We ran transition-state theory on r2SCAN+rVV10 on one Ne atom in non-crystalline SiO$_{2}$ (closest guest–host pair Ne···O at 2.69 Å, in one cell's bottleneck, bounded by a ring of 9 Si plus 9 O and centred 2.62 Å from the nearest atom of the glass without the guest) (remark: not checked against measurements; a learned potential made the glass; uncertain by an order of magnitude or more) and found that its log10 of that cell's dilute-gas permeability in mol/(m s Pa) at 25 °C is -12.4, its log10 of that cell's dilute-gas permeability in mol/(m s Pa) at 200 °C is -12.7, its log10 of that cell's dilute-gas permeability in mol/(m s Pa) at 400 °C is -12.8 and its log10 of that cell's dilute-gas permeability in mol/(m s Pa) at 900 °C is -12.8.
When an O atom (bonded to 3 In; 3.55 Å from the defect) at an O vacancy (charge 0; the missing O was bonded to 3 In; nearest metals In at 1.5 Å, In at 1.9 Å, In at 2.9 Å, In at 3.5 Å and In at 3.7 Å) in amorphous In-Ga-Zn oxide (In:Ga:Zn = 4:1:1) is calculated with DFT (r2SCAN) (remark: not checked against measurements; a learned potential made the glass; the structure isn't a minimum in HSE06; with the core hole its sign may differ), the O 1s binding energy shift without final-state effects, relative to the O average in the defect-free film is 0.05 eV and the initial-state O 1s core-level shift (CLS) from the same atom's binding energy in the pristine structure is -0.03 eV.
We ran ωB97M-V//ωB97X-D3(BJ) on dissociative ionization of gaseous NClBr$_{2}$ into NBr$_{2}$ + Cl⁺ + 2 e⁻ by electron impact (remark: not checked against measurements) and found that its thermochemical threshold E$_{th}$(0 K) is 14.62 eV.
When aqueous-phase Si–N bond breaking by H$_{3}$PO$_{4}$ in silicon nitride modeled by the Si(OH)$_{3}$-NH$_{2}$ cluster (microsolvated by 3 extra waters, 1 mol/L etchant, associative route) is calculated with ωB97M-V/SMD//B3LYP-D4 (remark: this method missed its lab check), the electronic energy of the reactant complex relative to the isolated reactants is -77.5 kJ/mol, the relative electronic energy of TS1 (Si–O bond forming, separated reactants = 0) is -75.2 kJ/mol, the E$_{elec}$ rel. to isolated reactants (INT, adduct) is -113.7 kJ/mol, the TS2 electronic energy (Si-N bond breaks, vs. free reactants) is -77.8 kJ/mol and the E$_{el}$(product complex) − E$_{el}$(separated reactants) is -145.9 kJ/mol.
When the aqueous oxidation of the Si-Si bond of SiH(SiH3)(OH)-SiH3 (a cluster model of silicon) by HO2⁻ (3 further explicit waters, etchant at 1 mol/L, multistep oxidation) is calculated with r2SCAN-D4/SMD//B3LYP-D4 (remark: this method missed its lab check), the ΔG of the reactant complex vs. separated reactants (25 °C) is -19.5 kJ/mol, the Gibbs energy of activation Δ‡G for TS1 measured from the isolated reactants (formation of the Si-O bond, 25 °C) is 13.5 kJ/mol, the G(adduct intermediate) − G(separated reactants) at 25 °C is -2.8 kJ/mol, the ΔG(TS2) vs. separated reactants (Si–O formation, Si–Si and O–O scission, H transfer, 25 °C) is -13.5 kJ/mol and the product-complex free energy at 25 °C, referenced to the free reactants is -533.3 kJ/mol.
We ran hybrid DFT (HSE06) on Ti on In's site with added H near the interface of amorphous HfO2 on amorphous In3GaZn2O8 (3.1 Å into the amorphous In3GaZn2O8 from interface 1) (remark: one site in one model; shallow levels aren't counted) and found that its only stable charge state within the gap of amorphous In$_{3}$GaZn$_{2}$O$_{8}$ is 2 e.
When the gas-phase dissociative electron attachment e⁻ + Sn(OH)(dmamp) → Sn(OH) + dmamp⁻ (dmamp: 1-dimethylamino-2-methyl-2-propoxo) is calculated with ωB97M-V//ωB97X-D3(BJ) (remark: not checked against measurements), the thermochemical threshold E$_{th}$(0 K) is 2.28 eV.
We ran RPBE//rev-vdW-DF2 on MoO2(acac)2 adsorbed on Mo(111) (acac: acetylacetonate) (remark: the same calculation in rev-vdW-DF2 missed its lab check on binding energies; some starts fell apart, so it may be short-lived) and found that its Gibbs adsorption energy within the harmonic approximation at 200 °C and 10 Pa is -1.64 eV, its Gibbs adsorption energy within the harmonic approximation at 300 °C and 10 Pa is -1.26 eV and its Gibbs adsorption energy within the harmonic approximation at 400 °C and 10 Pa is -0.89 eV.
When BHOC(CH3)(CHC(CH3)(O)) adsorbed on Ni(111) is calculated with rev-vdW-DF2, the q$_{Bader}$(ads) is -0.56 e, the adsorption-induced work function change at a coverage of one adsorbate per 0.85 nm² is -0.98 eV and the highest harmonic vibrational frequency of the adsorbate is 3024 cm^-1.
We ran HSE06 on r2SCAN geometries on an In atom (bonded to 5 O; 3.53 Å from the defect) at an O vacancy holding one H (charge +1; as H on metal; the missing O was bonded to 1 In and 3 Zn; nearest metals Zn at 1.7 Å, In at 2.2 Å, Zn at 2.4 Å, Zn at 2.5 Å and In at 3.3 Å) in amorphous In-Zn-O with In:Zn = 1:1 (remark: such values missed their lab check, which had only other elements; a learned potential made the glass) and found that its ¹¹⁵In C_Q is 310 MHz.
We ran HSE06 on r2SCAN geometries on an O atom (bonded to 3 In and 1 Zn; 2.81 Å from the defect) at interstitial H (charge -1; as a hydroxyl; nearest metals Ga at 2.4 Å, Ga at 2.5 Å, In at 2.6 Å, Zn at 3.0 Å and In at 3.1 Å) in non-crystalline In–Ga–Zn oxide with [In]:[Ga]:[Zn] = 5:1:3 (remark: such values missed their lab check; a learned potential made the glass; it may ionize in a larger cell; metals trap two of the electrons, and in HSE06 such forms are almost never as stable as charge +1; includes a lasting rearrangement of the glass) and found that its C_Q (e²qQ/h) of ¹⁷O is 2.67 MHz.
When an O atom (bonded to S, and to Al of the surface) of intact adsorbed MeSO3H on amorphous Al$_{2}$O$_{3}$ surface at a coverage of 7.2 OH per nm² (coverage = 0.90/nm2) is calculated with r2SCAN ΔSCF on r2SCAN+rVV10 geometries (remark: not checked against measurements; one small patch, and a learned potential made the glass; the surface is metastable, as it has a lower form; at best metastable, as a reacted form is lower), the O 1s core-level shift vs. S-bonded O in gaseous MeSO3H is -0.25 eV, the initial-state part of the O 1s shift (relative to O bonded to S in gaseous MeSO3H) is 0.84 eV and the final-state (screening) part of the O 1s shift (relative to O bonded to S in gaseous MeSO3H) is -1.09 eV.
We ran r2SCAN with semicore states on an In atom (bonded to 5 O at 2.09 to 2.18 Å) in non-crystalline In–Ga–Zn oxide with [In]:[Ga]:[Zn] = 4:2:3 (defect-free, melt-quenched sample 3) (remark: such values missed their lab check, which had only other elements; a learned potential made the glass) and found that its ¹¹⁵In C_Q is 254 MHz.
We ran rev-vdW-DF2 on CN adsorbed on Si-terminated ZrSi2(021) (axes c < a < b) and found that its q$_{Bader}$(ads) is -1.08 e, its adsorption-induced work function change at a coverage of one adsorbate per 0.92 nm² is 0.22 eV and its highest harmonic vibrational frequency of the adsorbate is 1952 cm^-1.
When a surface Ru atom (bonded to H and 9 Ru, and to S of the adsorbate; 0.1 Å above the adsorbate-free surface's top heavy atom) beside reacted MeSH (split into CH3S (on Ru) and H (on Ru)) on pristine Ru(0001) (coverage = 0.99/nm2) is calculated with RPBE ΔSCF on r2SCAN+rVV10 geometries (remark: its lab check passed, but had no case like this; other products may be lower), the binding energy E$_{b}$ of the ruthenium 3d5/2 level with respect to the Fermi energy after calibration to one experimental line is 279.79 eV and the E$_{B}$(Ru 3d5/2) − E$_{B}$(substrate Ru 3d5/2) is -0.20 eV.
When an O atom (bonded to 3 Ga; 3.27 Å from the defect) at an O vacancy holding two H (charge 0; as two H on metals; the missing O was bonded to 3 Ga; nearest metals Ga at 1.6 Å, Ga at 2.2 Å, Ga at 3.1 Å, Zn at 3.2 Å and Ga at 3.3 Å) in amorphous Ga-Zn-O with Ga:Zn = 2:1 is calculated with DFT (r2SCAN) (remark: such values missed their lab check; a learned potential made the glass), the C_Q (e²qQ/h) of ¹⁷O is 4.64 MHz and the electric field gradient asymmetry parameter is 0.61.
When the Cl_O defect in amorphous InGaZnO$_{4}$ with a low mass density of 5.53 g cm⁻³ (at the oxygen site with four indium nearest neighbours at 2.14, 2.18, 2.25 and 2.26 Å prior to defect formation) is calculated with DFT (r2SCAN) (remark: a learned potential made the glass; not checked against measurements; one site in one model; the ion has left its site, so it's more like an interstitial near a neutral vacancy; in a larger cell the conduction band may take its electrons), the E$_{c}$ − ε(+/-) is -0.53 eV.
When a substitutional Al impurity at the Si site in 4H-carborundum (lowest formation energy configuration for each q) is calculated with hybrid DFT (HSE06) (remark: not checked against measurements), the formation energy change ΔE$_{form}$ of the defect in charge state 0 for a -1.5% hydrostatic change in cell volume is 79 meV, the formation energy change ΔE$_{form}$ of the defect in charge state 0 for a +1.5% hydrostatic change in cell volume is -78 meV, the formation energy at -2% (001) biaxial strain relative to the unstrained crystal, q = 0 is 108 meV, the formation energy at -1% strain under [100] uniaxial stress relative to the unstrained crystal, charge state 0, energetically most favourable orientation is -31 meV and the formation energy at +1% strain under [100] uniaxial stress relative to the unstrained crystal, charge state 0, energetically most favourable orientation is -73 meV.
We ran r2SCAN+rVV10//PBE0-D3(BJ) on the gas-phase reaction Si(CH3)3(OC(CF3)(CHC(CF3)(O))) → Si(CH3)(OC(CF3)(CHC(CF3)(O))) + C2H6 (remark: not checked against measurements; a ground state's spin is unsure) and found that its Δ$_{r}$H(298 K) is 187.4 kJ/mol.
When an O atom (bonded to 3 In; 3.89 Å from the defect) at an O vacancy holding two H (charge +2; as one H on metal and a hydroxyl; the missing O was bonded to 4 In; nearest metals In at 2.1 Å, In at 2.5 Å, In at 2.8 Å, In at 2.9 Å and In at 3.5 Å) in amorphous In$_{2}$O$_{3}$ (a-In$_{2}$O$_{3}$) is calculated with HSE06 on r2SCAN geometries (remark: such values missed their lab check; a learned potential made the glass), the C_Q (e²qQ/h) of ¹⁷O is 4.35 MHz.
We ran ωB97M-V//ωB97X-D3(BJ) on the protolysis reaction MoCl$_{5}$(g) + (CH$_{3}$)$_{3}$CNH$_{2}$(g) → Mo((CH$_{3}$)$_{3}$CNH)Cl$_{4}$(g) + HCl(g) and found that its Eckart κ(T) for the highest transition state at T = 100 °C is 1.3, its Eckart κ(T) for the highest transition state at T = 200 °C is 1.2, its Eckart κ(T) for the highest transition state at T = 300 °C is 1.1 and its Eckart κ(T) for the highest transition state at T = 400 °C is 1.1.
When an In atom (bonded to 4 O; to 5 O without the defect; 2.47 Å from the defect) at an O vacancy (charge +2; the missing O was bonded to 2 In and 2 Zn; nearest metals In at 2.5 Å, Zn at 2.6 Å, Zn at 2.6 Å, Zn at 2.6 Å and In at 2.7 Å) in non-crystalline In–Ga–Zn oxide with [In]:[Ga]:[Zn] = 5:1:6 is calculated with LAK on r2SCAN geometries (remark: such values missed their lab check, which had only other elements; a learned potential made the glass), the ¹¹⁵In C_Q is 381 MHz.
When an O atom (neighbours Zn at 1.91 Å (which has 4 O), Zn at 1.99 Å (4 O), Zn at 2.08 Å (4 O), In at 2.27 Å (6 O); 2.49 Å from the defect) at an O vacancy holding two H (charge +1; as two H on metals; the missing O was bonded to 1 In and 3 Zn; nearest metals Zn at 2.0 Å, Zn at 2.1 Å, In at 2.2 Å, Zn at 2.8 Å and Zn at 3.3 Å) in non-crystalline In–Ga–Zn oxide with [In]:[Ga]:[Zn] = 3:1:1 is calculated with LAK on r2SCAN geometries (remark: a learned potential made the glass; the structure isn't a minimum in HSE06; this form is never the stable one in HSE06), the s-orbital spin population in the atom's PAW sphere is 0.003 electrons and the n$_{p}$↑ − n$_{p}$↓ within the atomic PAW sphere is 0.123 electrons.
We ran HSE06 (relaxed in HSE06) on amorphous In-Ga-O (In:Ga = 3:1) containing one interstitial O$_{2}$ molecule (at a site beside a void where it rests at charge 0 as a triplet O2 molecule, with O bonded to In at 2.57 Å, and O bonded to In at 2.47 Å, Fermi level at the conduction band minimum, against O2 gas) (remark: a learned potential made the glass; not checked against measurements, and a related check on crystals missed; without dispersion; one site in one model) and found that its formation energy in charge state 0 is 1.68 eV, its formation energy in charge state -1 is 0.92 eV and its formation energy in charge state -2 is 0.37 eV.